Computed values

We ran HSE on CsScTe2 (Cmcm) and found that its theoretical band gap is 1.65 eV. When the (110) surface plane of AgCu2Mg3 (P4/mmm) (6.6 Å thin film) is calculated with HSE, the theoretical band gap is 0.00 eV. We ran sX-LDA on Mg3BN3 (P63/m) and found that its theoretical band gap is 2.75 eV. We ran M06-HF on AsO8SbSc2 (P-1) and found that its theoretical band gap is 11.70 eV. When CoPdNi3 (Cm) is calculated with HISS, the theoretical band gap is 0.00 eV. When the (100) surface plane of IrRu3 (Pmmn) (6.4 Å thin film) is calculated with MS-B86bl, the theoretical band gap is 0.00 eV. When the (110) surface plane of MoNbTaW (P4mm) (4.5 Å thin film) is calculated with GGA-PBEsol, the theoretical band gap is 0.00 eV. When IrNbSr (P4/nmm) is calculated with HSE, the theoretical band gap is 0.00 eV. When Sr5SSe4 (I4/mmm) is calculated with r²SCANh, the theoretical band gap is 3.21 eV. When Ti5NbAl6 (Immm) is calculated with HSEsol, the theoretical band gap is 0.00 eV. When the (110) surface plane of Ge2Se2SnTe (Cmc2_1) (11.4 Å thin film) is calculated with GGA-PBEsol, the theoretical band gap is 0.67 eV. We ran TASK on the (11-20) surface plane of AlAsSeZn (R3m) (6.0 Å thin film) and found that its theoretical band gap is 1.85 eV. We ran HSE12s on the (100) surface of TiGeO4 (C2/m) (9.3 Å film) and found that its theoretical band gap is 3.96 eV. When the (100) surface plane of Nb3Rh7 (C2/m) (6.9 Å thin film) is calculated with HSE12s, the theoretical band gap is 0.00 eV. When Cs3SbTe3 (R3m) is calculated with r²SCAN, the theoretical band gap is 1.49 eV. When the (110) surface plane of Co4Ga3Zn (P4/mmm) (10.0 Å thin film) is calculated with HSE, the theoretical band gap is 0.00 eV.